A (10-11)-oriented film of Fe3Ga2 (approximately 8 Å thick) was studied in HSE06, where its net magnetic moment μ equals 1.60 μB per atom.

Within LDA, Va(Sr)^{0} in orthorhombic Fe3O3S2Sr2 (space group Pbam) (40 atoms per supercell) is found to have a density of states within about 0.4 eV of the Fermi energy of 0.671 states/eV per atom, a spin polarization near the Fermi level of -33.87 %, a total spin moment per cell of 41.98 Bohr magnetons and a max. atomic spin moment ms of 3.180 Bohr magnetons.